We ran DFT (r2SCAN) on Ca2LaTaO6 [R3, rhombohedral] and found that its volume is 13.9 Å³/atom.

We ran DFT (r2SCAN) on Y6N7 [Cm, monoclinic] and found that its volume is 14.3 Å³/atom.